Simulation summary

DFT (r2SCAN) run on silicon diffusion in the Cu lattice (remark: this method missed its lab check) finished: activation energy of diffusion, Ea, with any defect formation energy included = 1.82 eV
RPBE run on P diffusion in bulk hcp Ru (remark: the same calculation in r2SCAN missed its lab check) finished: activation energy of diffusion, Ea, with any defect formation energy included = 3.35 eV